DFT results

PbSe4 (P212121), (001) surface by r2SCAN+rVV10 -> ionization potential 5.0 eV
AgCaLaSSe2 (Pnma, no. 62), (101) facet by r2SCAN meta-GGA -> ionization potential 5.3 eV
GdTiNbO6 (gadolinium titanium niobate) (Pna2_1, no. 33), (210) facet by r2SCAN meta-GGA -> ionization potential 6.1 eV
orthorhombic dicalcium silicide, (001) facet by r2SCAN meta-GGA -> ionization potential 2.7 eV